[GLLB-SC] alpha-MoTe2, -0.75% isotropic strain within the (0001) plane: hole eff. mass (directional harmonic avg.) = 0.732 m_e